Calculations on the equilibrium in water between reactants [Sb(OH)$_6$]⁻ + HF and products [SbF(OH)$_5$]⁻ + H$_2$O with ωB97M-V/SMD//B3LYP-D4 with no outer waters (remark: not checked against measurements, and ωB97M-V/SMD's mean absolute error on binding constants is 8.1 log units) yield a log K value for the reaction at 25 °C of 8.5 and a Δ$_r$G° at 25 °C of -48.6 kJ/mol. With r2SCAN, we obtain for an O atom (neighbours Ga at 1.76 Å (which has 3 O), In at 2.08 Å (5 O), Zn at 2.11 Å (4 O); 3.23 Å from the defect) at an O vacancy (charge +2; the missing O was bonded to 2 Ga and 2 Zn; nearest metals Zn at 2.4 Å, Ga at 2.4 Å, Zn at 2.5 Å, Ga at 3.0 Å and Zn at 3.1 Å) in amorphous multicomponent oxide with In, Ga and Zn cations in a mole ratio of 1:3:6 (remark: not checked against measurements; a learned potential made the glass; without the cell's charged background, about 0.2 eV higher per unit of positive charge; with the core hole its sign may differ) an initial-state oxygen 1s core-electron binding energy minus its mean value in the film without defects of 0.41 eV and a ΔE$_B$(O 1s, initial state) with respect to the same site in the defect-free cell of 0.62 eV. Calculations on the reaction Si-C + H2 → Si-H + H-C of one molecule with one Si-C bond in amorphous SiBCN containing 8 atomic percent hydrogen (modeled as Si$_{28}$B$_{24}$N$_{54}$C$_8$H$_{10}$) (single typical site: bond length 1.96 Å, Si under attack with 3 N and 1 C neighbors, departing C with 1 B and 3 Si neighbors and angles to the bond of 80°, 108° and 134°) with rev-vdW-DF2 on r2SCAN+rVV10 geometries (remark: barely checked against measurements; the glass is a bond-switching model; other bonds change too; this glass's gap and easiest reactions may be those of defects; probably about 0.2 eV too low, to judge by coupled cluster on molecules) yield an E$_{TS}$ (vs. free gas + empty glass) of 2.71 eV and a transition-state energy above the molecule's lowest state beside the bond of 0.18 eV. With HSE06 on r2SCAN+rVV10 geometries, we obtain for monoclinic (P21/c) ZrO2 with Al on 12.5% of the cation sites, Si on 6.25% of the cation sites and compensating vacancies on 3.12% of the O sites (stress-free, one quasi-random Zr26Al4Si2O62 cell) (remark: not checked against measurements; the polar phase is strongly distorted) an energy relative to the polar orthorhombic Pca2_1 phase of -108.9 meV per formula unit. With ωB97M-V/SMD//B3LYP-D4, we obtain for the aqueous reaction H3PO4 + Si(OH)2(NHSiH3)(OP(O)(OH)2) → SiH3(NH2) + Si(OH)2(OP(O)(OH)2)2 (undissociated molecules at 1 mol/L in pure water, no explicit solvent) (remark: checked against only a few measurements) a ΔG$_{rxn}$ at 25 °C of -43.0 kJ/mol and a change in electronic energy on reaction of -47.9 kJ/mol. With r2SCAN with spin–orbit coupling, we obtain for La2Rh2In in P4/mbm (r2SCAN structure) a resistivity–mean free path product for transport along a, constant-λ approximation of 34.4 ×10⁻¹⁶ Ω m², a c-axis ρ₀λ figure of merit in the constant-mean-free-path approximation of 16.6 ×10⁻¹⁶ Ω m² and a product of bulk resistivity and electron mean free path ρ$_{0λ}$ (constant λ, conductivity averaged over directions) of 25.3 ×10⁻¹⁶ Ω m². With ωB97M-V//ωB97X-D3(BJ), we obtain for the gas-phase ion-pair formation e⁻ + RuFCl2 → RuCl2⁺ + F⁻ + e⁻ (remark: not checked against measurements) a thermodynamic threshold energy at 0 K of 9.69 eV. Calculations on the aqueous cleavage of the Si-O bond of Si(OH)2-O in the ring Si(OH)2O(SiH2O)4 (a cluster model of SiO2) by HF2⁻ (3 additional explicit water molecules, 1 M etchant, associative mechanism) with ωB97M-V/SMD//B3LYP-D4 (remark: this method missed its lab check) yield a Gibbs free energy of association of the separated reactants into the reactant complex at 25 °C of 2.5 kJ/mol, a ΔG of TS1 for Si-F bond formation at 25 °C with respect to the separate reactants of 29.6 kJ/mol, a relative free energy ΔG of the adduct IM1 at 25 °C (separated reactants taken as zero) of 15.6 kJ/mol, a Gibbs energy ΔG at 25 °C of transition state 2 (2 hydrogen transfers) referenced to infinitely separated reactants of 47.1 kJ/mol, a Gibbs free energy of the second intermediate (adduct) relative to the separated reactants at 25 °C of 29.0 kJ/mol and a ΔG(TS3, Si–O cleavage) vs. separated reactants at 25 °C of 35.1 kJ/mol. With transition-state theory on HSE06-D3(BJ)//r2SCAN+rVV10, we obtain for the reaction Cl* + H* → HCl(g) (recombinative desorption) at the two atoms of one dimer (Ge-Cl and Ge-H) on otherwise clean Si(001)-2×1, with its top layer of Ge (2.36 nm² cell) (remark: r2SCAN+rVV10 missed its lab check on barriers; the products lie above the transition state) a lg(k/s⁻¹) at 400 °C of 1.1, a lg(k/s⁻¹) at 600 °C of 3.9, a lg(k/s⁻¹) at 800 °C of 5.6 and a lg(k/s⁻¹) at 1000 °C of 6.8. With r2SCAN+rVV10, we obtain for the etch step *Re + *Cl → ReCl(g) (the Re is an adatom, and takes Cl from the terrace) on Re(0001) with 1.0×10¹⁴ Cl/cm² on its terrace (surface area of 1.05 nm² per cell) a ΔZPE of the barrier of -0.02 eV. Calculations on B$_{\mathrm{Li}}$ in ferroelectric LiNbO$_3$ in No. 161 (at the chemical-potential limit giving the lowest formation energy, Δμ(B) = -1.21 eV, Δμ(Li) = -1.97 eV (elemental references)) with r2SCAN with HSE06 band edges + a polaron self-interaction correction (remark: not checked against measurements) yield a formation energy at the VBM for charge state +1 of -2.15 eV. With r2SCAN+rVV10, we obtain for the reaction Ni(acac)2* → Ni(acac)2(g) at the added Ni atom (originally bonded to 4 Cl) on NiCl$_2$(10$\bar{1}$4) with an extra NiCl$_2$ formula unit (surface area of 1.44 nm² per cell) (remark: not checked against measurements; another spin state is close in energy) an etch product desorption energy of 1.77 eV. With r2SCAN+rVV10, we obtain for the reaction SiH3* + H* → SiH2* + H2(g) (elimination from an adsorbed fragment; the group's H leaves with the other site's H) at two bonded surface atoms (Ge-SiH3 and Ge-H) on otherwise hydrogen-covered germanium (110) surface (A = 1.36 nm² per surface cell) (remark: not checked against measurements; other bonds change too) a ΔE$_{rxn}$ (separated products) of 1.64 eV, an E$_{rxn}$, adsorbed final state, no desorption of 1.59 eV and an E$_{des}$ (product) of 0.05 eV. Calculations on dissociative ionization of gaseous SnH$_3$(NH$_2$) to SnH$_3$⁺ + NH$_2$ + 2e⁻ by electron impact with r2SCAN-D4//ωB97X-D3(BJ) (remark: not checked against measurements) yield a thermodynamic threshold energy at 0 K of 10.65 eV. With HSE06 on r2SCAN+rVV10 geometries, we obtain for charge-compensated Al/Si co-doped polar orthorhombic Hf$_{0.5}$Zr$_{0.5}$O$_2$ (Pca2_1) with Al on 6.25% and Si on 3.12% of cation sites and vacancies on 1.56% of O sites (fully relaxed at zero stress, one Zr$_{15}$Hf$_{14}$Al$_2$SiO$_{63}$ special quasirandom structure, uniform switching path that exchanges the polar and spacer layers) (remark: the polar phase is strongly distorted) a calculated band gap (at the transition state) of 5.2 eV. Calculations on Zr$_2$Sb in No. 139 (structure optimized with r2SCAN) with r2SCAN with spin–orbit coupling yield a specific Sharvin conductance, (001) plane of 0.263 ×10¹⁵ S/m², a specific Sharvin conductance, (100) plane of 0.500 ×10¹⁵ S/m², a specific Sharvin conductance, (110) plane of 0.452 ×10¹⁵ S/m², a specific Sharvin conductance, (101) plane of 0.492 ×10¹⁵ S/m² and a specific Sharvin conductance, (111) plane of 0.449 ×10¹⁵ S/m². With r2SCAN + Boltzmann transport with a constant mean free path, we obtain for Mg$_2$Ir$_5$AlB$_2$ in No. 127 (structure optimized with r2SCAN) (remark: this method missed its lab check; a component's sign depends on the scattering that is assumed; so anisotropic that a polycrystal's value can lie far from the mean) an ordinary Hall effect (OHE) coefficient in a weak a-axis magnetic field at 295 K (negative for electrons) of 2.95 ×10⁻¹⁰ m³/C, an ordinary weak-field Hall coefficient at 295 K with the field along the c axis (negative for electron-like carriers) of -0.673 ×10⁻¹⁰ m³/C and an ordinary Hall effect (OHE) coefficient averaged over orientations at 295 K (weak field, negative for electrons) of 1.74 ×10⁻¹⁰ m³/C. With RPBE on rescaled r2SCAN geometries, we obtain for a free-standing 0.72 nm thick (100) film of Cu in Fm-3m (4 atomic layers) (remark: this method missed its lab check on elements' work functions) an electron work function of 4.31 eV. Calculations on Si$_{\mathrm{Y}}$ in bixbyite Y$_2$O$_3$ (charge state +1, at the Y site coordinated by 6 O at 2.25–2.33 Å) with r2SCAN (remark: such values missed their lab check) yield an oxygen 1s initial-state chemical shift in binding energy, referenced to the perfect lattice and averaged over the 2 atoms in the lower-valued of 2 distinct sets lying 1.7 Å from the centre of the defect of 0.83 eV, an initial-state ΔE$_B$(O 1s) w.r.t. perfect crystal (avg. of 2 atoms at r = 1.7 Å from defect center, higher-valued of 2 site types at this r) of 1.02 eV and an initial-state O 1s core-level binding-energy shift relative to the perfect crystal, averaged over 2 atoms 3.0 Å from the defect center of -0.31 eV. With a mean-field microkinetic model on RPBE//rev-vdW-DF2 (worse than guessing on published processes), we obtain for thermal IrSi ALD on IrSi(011) (Si termination, b < a < c) with IrCl(CO)$_3$ precursor followed by SiH$_2$I$_2$ co-reactant (doses: 10 Pa for 2 s then 100 Pa for 10 s, with 5 s purges) (remark: this model missed its lab check; growth from the precursor alone may be false; the model has no sink for the precursor's carbon, so any that stays limits growth; some by-products' volatility is assumed; self-limited growth, off the film's composition) a net Ir gain per ALD cycle at a substrate temperature of 200 °C of 0.24 atoms/nm², a net Si gain per ALD cycle at a substrate temperature of 200 °C of 0.082 atoms/nm², a net Ir gain per ALD cycle at a substrate temperature of 300 °C of 2.0 atoms/nm² and a net Si gain per ALD cycle at a substrate temperature of 300 °C of 0.11 atoms/nm². With r2SCAN ΔSCF, we obtain for a Ga atom (neighbours O at 1.82, 1.84, 1.84 and 1.88 Å; nearest metal In at 2.93 Å) in low-density amorphous InGaZnO$_4$ (5.53 g/cm³) (non-defective cell, melt-quench realization 1) (remark: not checked against measurements; a learned potential made the glass) a ΔBE(Ga 2p) relative to the Ga mean in the defect-free film of 0.00 eV. Calculations on AlI(ads) on Mo(111) with detailed balance with unit sticking on r2SCAN+rVV10//rev-vdW-DF2 (remark: the same calculation in rev-vdW-DF2 missed its lab check on binding energies) yield a log10 of the desorption rate constant in s⁻¹ at 200 °C of -30.4, a log10 of the desorption rate constant in s⁻¹ at 300 °C of -22.3 and a log10 of the desorption rate constant in s⁻¹ at 400 °C of -16.6. Calculations on a single W adatom on Ag(111) with RPBE (remark: the same calculation in r2SCAN+rVV10 missed its lab check on barriers) yield a lowest-barrier direction's hop activation energy of 0.026 eV. With optB88-vdW//rev-vdW-DF2, we obtain for the reaction Ti(N(CH3)2)* + H* → Ti* + HN(CH3)2* on Si/Ti-terminated C54-TiSi2(131) (axes a < b < c) (remark: the same calculation in rev-vdW-DF2 missed its lab check) an activation energy relative to the separately adsorbed reactants of 1.35 eV.